{"formula": "α-quartz SiO2", "sg": "P3221", "case": "Ge on Si's site next to interstitial Cu, charge 0, spin 1/2, about C1 symmetry, nucleus: O with 1 Si at 1.60 Å and 1 Ge at 1.81 Å, 3.2 Å from the atom with the most spin", "xc": "PBEsol on HSE06 geometries", "remark": "this charge is never the stable one", "¹⁷O A_iso [MHz]": -65.9, "anisotropic ¹⁷O hyperfine coupling constant b (A∥ = a + 2b) [MHz]": -19.2, "¹⁷O quadrupolar coupling constant CQ [MHz]": -4.50, "N↑ − N↓ in the atom's Voronoi cell [electrons]": 0.119}
{"formula": "bare rutile SnO2(110)", "case": "ordered monolayer of the carboxylic acid C12H22O2 (R-COOH → RCOO* + H*, R = undec-10-enyl, H* on a surface anion), molecules packed at 2.33 per nm², 1 to a cell", "xc": "rev-vdW-DF2", "remark": "this kind of calculation missed its lab check; sensitive to the slab's thickness", "ML thickness (top atom of uncoated substrate to top atom of film, leaving out H) [angstrom]": 7.5}
{"formula": "amorphous oxide with a metal composition of In:Ga:Zn = 3:1:1", "case": "Zn atom (bonded to 4 O; 3.75 Å from the defect) at an O vacancy (charge 0; the missing O was bonded to 1 In and 2 Ga; nearest metals In at 1.4 Å, Ga at 1.8 Å, Ga at 2.3 Å, In at 3.5 Å and In at 3.5 Å)", "xc": "r2SCAN", "remark": "such values missed their lab check; a learned potential made the glass; it may ionize in a larger cell", "⁶⁷Zn quadrupole coupling constant (C_Q) [MHz]": 20.3, "EFG asymmetry parameter η": 0.52}
{"formula": "the reaction Ru(dmbd)(CO)3* → Ru(dmbd)(CO)2* + CO* on Ru(10-15)", "case": "dmbd: 2,3-dimethylbutadiene", "xc": "rev-vdW-DF2", "remark": "this method missed its lab check; an earlier saddle may be higher; it probably has a faster way to split", "barrier height from the adsorbed reactant to the transition state [eV]": 0.03, "apparent activation energy relative to the gas-phase reactant [eV]": -4.82}
{"formula": "alpha-Al2O3", "sg": "R-3c", "case": "point defect Tc_Al, charge +3, spin 1/2, about C1 symmetry, nucleus: Al with 6 O at 1.84 to 1.95 Å, 3.35 Å from the atom with the most spin", "xc": "PBEsol on HSE06 geometries", "remark": "the isotropic part lacks core polarization", "²⁷Al Fermi contact coupling A_iso [MHz]": 11.0, "²⁷Al dipolar hyperfine coupling b (A∥ = a_iso + 2b) [MHz]": 1.67}
{"formula": "elementary step Si2H6* → H* + SiH3SiH2* on an Si-terminated MnP-type RhSi(011) slab (lattice setting b < a < c) carrying 12.6 preadsorbed Si per nm²", "case": "1.58 nm² of surface per periodic cell", "xc": "RPBE//rev-vdW-DF2", "remark": "the search may have missed a lower arrangement of the layer; the clean surface was searched harder than the layer; it binds differently on the clean surface", "TS energy shift, covered minus clean surface, gas-referenced [eV]": 0.48}
{"formula": "AbbA CbA structure of the antiparallel (AP) bilayer with CdCl2 above GaSe", "case": "atomic planes listed from the bottom, A/B/C for anions, layers strained to share one in-plane unit cell", "xc": "rev-vdW-DF2 with spin-orbit coupling", "remark": "not checked against measurements", "highest valence-band energy minus the top-side vacuum energy, at 0.25 of the way from the Γ point to the K point [eV]": -5.893, "contribution of layer 1 from the bottom to the valence band maximum [%]": 96, "contribution of layer 2 from the bottom to the valence band maximum [%]": 4, "conduction band edge at Γ with respect to the vacuum level above the slab [eV]": -4.364, "proportion of the conduction-band-edge state localised in layer 1 from the bottom [%]": 52, "proportion of the conduction-band-edge state localised in layer 2 from the bottom [%]": 48}
{"formula": "bare W(110)", "case": "Cl atom (in Cl3W; bonded to W, and to 2 W of the surface) of the adsorbed product of the step WCl4* → WCl3* + Cl* (earlier: WCl5 dissociates at its bond to Cl), coverage 0.88 per nm²", "xc": "r2SCAN ΔSCF on r2SCAN+rVV10 geometries", "remark": "its lab check passed, but had no case like this; the product may have lower forms", "EB(Cl 2p3/2) (EF = 0, calibrated to one experimental line) [eV]": 199.49}